Computed values

We ran ωB97M-V//r2SCAN+rVV10 on AlMe3 adsorbed on bare zinc-blende ZnS(110) (intact molecule, surface coverage 0.82 nm^-2) (remark: the same calculation in r2SCAN+rVV10 missed its lab check) and found that its adsorption energy with respect to half a free trimethylaluminium dimer is -0.67 eV.

When the carbon atom adsorbed on the (111) surface of rhodium (1.8 carbon atoms per square nanometre, energetically most favourable site) is calculated with r2SCAN+rVV10 on rescaled rev-vdW-DF2 geometries (remark: the same calculation in rev-vdW-DF2 missed its lab check on pure metals; the slab may have a lower magnetic state), the formation energy of adsorbed carbon from CH4(g) with 2 H2(g) as byproduct (negative means exothermic) is 1.48 eV.

When atomic C on the stepped Ir(211) surface (1.4 carbon atoms per square nanometre, energetically most favourable site) is calculated with RPBE on rescaled rev-vdW-DF2 geometries (remark: the same calculation in rev-vdW-DF2 missed its lab check on pure metals), the formation energy of adsorbed carbon from CH4(g) with 2 H2(g) as byproduct (negative means exothermic) is 1.50 eV.

We ran RPBE on rescaled rev-vdW-DF2 geometries on the silicon atom adsorbed on the (110) surface of tantalum (1.6 silicon atoms per square nanometre, energetically most favourable site) (remark: the same calculation in rev-vdW-DF2 missed its lab check on pure metals) and found that its adsorption energy (Si taken from solid Si, negative if exothermic) is -0.68 eV.

When the atomic O adsorbate on the NiSi (111) facet terminated by both Ni and Si (axes b < a < c, 1.3 O atoms/nm², most stable site) is calculated with RPBE on rescaled rev-vdW-DF2 geometries (remark: the same calculation in rev-vdW-DF2 missed its lab check on pure metals), the E_ads(O) vs. H2O(g) − H2(g) (exothermic if < 0) is -1.00 eV.

When the AlCl3/α-Al2O3(0001) adsorption system, bare surface (intact molecule, surface coverage 0.73 nm^-2) is calculated with rev-vdW-DF2//r2SCAN+rVV10 (remark: not checked against measurements), the E_ad referenced to 0.5 Al2Cl6 is -4.66 eV.

When AlMe3 adsorbed on α-cristobalite SiO2(101) with 4.9 OCH3 per nm² (intact molecule, surface coverage 0.61 nm^-2) is calculated with HSE06-D3//r2SCAN+rVV10 (remark: not checked against measurements; at best metastable, as a reacted form is lower in r2SCAN+rVV10), the adsorption energy with respect to half a free trimethylaluminium dimer is -0.47 eV.

When BH3 adsorbed on bare Mo(110) (coverage 0.89 per nm², intact) is calculated with RPBE (remark: the same calculation in r2SCAN+rVV10 missed its lab check), the E_ad referenced to 0.5 B2H6 is -1.51 eV.

We ran RPBE-D3(0) on r2SCAN+rVV10 geometries on one Ne atom on free-standing monolayer 1H-WSe2 with two Se vacancies, one in each face and as close as they can be (remark: r2SCAN+rVV10 missed its lab check on the few such cases measured) and found that its energy of physisorption (negative if energetically favourable) is -0.069 eV.

We ran RPBE-D3(0) on r2SCAN+rVV10 geometries on one H2 molecule on free-standing pristine monolayer InSe (remark: r2SCAN+rVV10 missed its lab check on the few such cases measured) and found that its energy of physisorption (negative if energetically favourable) is -0.046 eV and its energy change from the free gas to the well inside the opening is 0.58 eV.

We ran HSE06-D3(BJ)//r2SCAN+rVV10 on the reaction As2(g) → As2* (adsorption of a growth species) on clean cation-polar (A) GaAs(111)-2×2 surface (1.66 nm² simulation cell) (remark: not checked against measurements; includes a rearrangement of the surface) and found that its adsorption energy E_ads (negative if bound) is -1.43 eV.

We ran RPBE on rescaled rev-vdW-DF2 geometries on atomic O on the ferromagnetic Ni(111) surface (2.1 oxygen atoms per square nanometre, energetically most favourable site) (remark: the same calculation in rev-vdW-DF2 missed its lab check on pure metals) and found that its E_ads(O) vs. H2O(g) − H2(g) (exothermic if < 0) is 0.27 eV.

When the reaction Sb2(g) → Sb2* (adsorption of a growth species) on clean Si(001)-(2×1) with a top layer of As (2.36 nm² simulation cell) is calculated with r2SCAN+rVV10 (remark: not checked against measurements; includes a rearrangement of the surface), the adsorption energy E_ads (negative if bound) is -2.64 eV.

When AlMe2Cl adsorbed on Ge(100)-(2×1), with one SH and one H on each dimer, and every SH on the same side of the row (intact molecule, surface coverage 0.78 nm^-2) is calculated with RPBE-D3//r2SCAN+rVV10 (remark: not checked against measurements), the E(adsorbate/surface) − E(surface) − ½E([AlMe2Cl]2) is -0.36 eV.

We ran ωB97M-V//r2SCAN+rVV10 on AlMe2Cl adsorbed on fluorinated hexagonal La2O3(0001), with 15.0 F per nm² (intact molecule, surface coverage 0.83 nm^-2) (remark: not checked against measurements; one of several forms of this termination; the surface is metastable, as it has a lower form) and found that its E(adsorbate/surface) − E(surface) − ½E([AlMe2Cl]2) is -1.06 eV.

When Al(CH3)3 adsorbed on the bare AlN(10-10) surface (intact molecule, surface coverage 1.08 nm^-2) is calculated with RPBE-D3//r2SCAN+rVV10 (remark: not checked against measurements; at best metastable, as a reacted form is lower in r2SCAN+rVV10), the adsorption energy with respect to half a free trimethylaluminium dimer is -2.29 eV.

We ran BEEF-vdW on rescaled rev-vdW-DF2 geometries on atomic H on the Si-terminated tetragonal MoSi2(112) surface (1.2 hydrogen atoms per square nanometre, energetically most favourable site) (remark: the same calculation in rev-vdW-DF2 missed its lab check on pure metals) and found that its reaction energy for 1/2 H2(g) → H(ads) (negative means exothermic) is -0.50 eV.

When Al(CH3)3 adsorbed on the bare MgO(100) surface (intact molecule, surface coverage 0.71 nm^-2) is calculated with ωB97M-V//r2SCAN+rVV10 (remark: not checked against measurements), the adsorption energy with respect to half a free trimethylaluminium dimer is -1.53 eV.

When the nitrogen atom adsorbed on the (110) surface of tungsten (1.8 nitrogen atoms per square nanometre, energetically most favourable site) is calculated with BEEF-vdW on rescaled rev-vdW-DF2 geometries (remark: the same calculation in rev-vdW-DF2 missed its lab check on pure metals), the adsorption energy for NH3(g) + * → N* + 3/2 H2(g) (negative if exothermic) is -1.01 eV.

We ran r2SCAN+rVV10 on AlMe3 adsorbed on Si(111), with one Cl on each top Si atom (coverage 0.87 per nm², intact) (remark: not checked against measurements; at best metastable, as a reacted form is lower in r2SCAN+rVV10) and found that its adsorption energy with respect to half a free trimethylaluminium dimer is 0.18 eV.

When AlMe3 adsorbed on Ru(0001), with a quarter layer of O in hcp hollows (2×2) (coverage 0.99 per nm², intact) is calculated with r2SCAN+rVV10 (remark: not checked against measurements; partly dissociated, with a bond stretched by over 18%; at best metastable, as a reacted form is lower in r2SCAN+rVV10), the adsorption energy with respect to half a free trimethylaluminium dimer is -1.27 eV.

When the reaction GaCl(g) → GaCl* (adsorption of a growth species) on clean GaP(001)-2×4 with mixed dimers (2.36 nm² cell) is calculated with rev-vdW-DF2//r2SCAN+rVV10 (remark: not checked against measurements; a bond of the slab itself opens), the adsorption energy (negative if bound) is -0.92 eV.

We ran ωB97M-V//r2SCAN+rVV10 on AlMe3 adsorbed on hydroxylated monoclinic HfO2(-111), with 2.3 terminal OH and 2.3 bridging OH per nm² (intact molecule, surface coverage 0.76 nm^-2) (remark: not checked against measurements) and found that its adsorption energy with respect to half a free trimethylaluminium dimer is -1.67 eV.

When AlMe3 adsorbed on fluorinated anatase TiO2(101), with 5.2 terminal F and 5.2 bridging F per nm² (intact molecule, surface coverage 0.86 nm^-2) is calculated with r2SCAN+rVV10 (remark: not checked against measurements; the gap nearly closes, so it's sensitive to the cell and method; at best metastable, as a reacted form is lower in r2SCAN+rVV10), the adsorption energy with respect to half a free trimethylaluminium dimer is -0.30 eV.

When GaN(0001) with NH2 on three of every four top Ga atoms and NH3 on the fourth, with adsorbed AlCl3 (intact molecule, surface coverage 0.95 nm^-2) is calculated with HSE06-D3//r2SCAN+rVV10 (remark: not checked against measurements; the slab has an unscreened polarization field), the E_ad referenced to 0.5 Al2Cl6 is -1.33 eV.

When AlMe2Cl adsorbed on hydroxylated bixbyite Y2O3(111), with 3.1 bridging OH per nm² (intact molecule, surface coverage 0.52 nm^-2) is calculated with HSE06-D3//r2SCAN+rVV10 (remark: not checked against measurements), the E(adsorbate/surface) − E(surface) − ½E([AlMe2Cl]2) is -2.84 eV.

We ran RPBE-D3(0) on r2SCAN+rVV10 geometries on one N2 molecule on free-standing graphene with a six-atom hole (one ring) whose 6 rim atoms each carry one H (remark: r2SCAN+rVV10 missed its lab check on the few such cases measured) and found that its energy of physisorption (negative if energetically favourable) is -0.155 eV.

We ran HSE06-D3(BJ) on r2SCAN+rVV10 geometries on one Kr atom on free-standing graphene with a six-atom hole (one ring) whose 6 rim atoms each carry one H (remark: r2SCAN+rVV10 missed its lab check on the few such cases measured) and found that its energy of physisorption (negative if energetically favourable) is -0.168 eV.

When AlMe2Cl adsorbed on bare tetragonal SrTiO3(001), TiO2-ended (intact molecule, surface coverage 0.83 nm^-2) is calculated with RPBE-D3//r2SCAN+rVV10 (remark: not checked against measurements; partly dissociated, with a bond stretched by over 18%; the real surface's reconstruction is left out; at best metastable, as a reacted form is lower in r2SCAN+rVV10), the E(adsorbate/surface) − E(surface) − ½E([AlMe2Cl]2) is -1.73 eV.

We ran HSE06-D3//r2SCAN+rVV10 on Si0.5Ge0.5(100)-(2×1) with Cl-capped dimers (one Cl per dimer atom) and adsorbed AlCl3 (intact molecule, surface coverage 0.82 nm^-2) (remark: not checked against measurements; one random arrangement of the alloy) and found that its E_ad referenced to 0.5 Al2Cl6 is 0.02 eV.

When AlCl3 on the fluorinated (0001) surface of wurtzite ZnO, bridging F density 5.6 nm⁻² (intact molecule, surface coverage 0.92 nm^-2) is calculated with RPBE-D3//r2SCAN+rVV10 (remark: not checked against measurements; partly dissociated, with a bond stretched by over 18%; the slab has an unscreened polarization field; at best metastable, as a reacted form is lower in r2SCAN+rVV10; a bond of the surface opens), the E_ad referenced to 0.5 Al2Cl6 is -2.64 eV.

When AlCl3 adsorbed on bare InP(110) (coverage 0.68 per nm², intact) is calculated with rev-vdW-DF2//r2SCAN+rVV10 (remark: the same calculation in r2SCAN+rVV10 missed its lab check), the E_ad referenced to 0.5 Al2Cl6 is -1.50 eV.